compound, system, functional, remark, stable charge with the Fermi level at the VBM of Si0.75Ge0.25 [e], stable charge with the Fermi level at the CBM of Si0.75Ge0.25 [e]
ordinary Si-Si bond with an additional hydrogen atom close to the interface between SiO2 and Si0.75Ge0.25(001) coherently strained to Si, "depth in Si0.75Ge0.25 = 1.5 Å, relative to interface 1", HISS, one site in one model; shallow levels aren't counted; the passivant doesn't stay bonded at the defect; the defect moves or rebonds away from this site, 1, -1